{"compound": "palladium (111)/β-silicon nitride-type silicon nitride (0001) interface", "method": "r2SCAN+rVV10", "interfacial separation [Å]": 1.62}
{"compound": "CaMg2Sb2 (0001)/strontium bismuth tantalate (100)", "method": "r2SCAN+rVV10", "ideal work of separation (W_sep) [J m⁻²]": 1.28, "shortest distance across the interface [Å]": 1.96, "interface dipole [eV]": -0.43}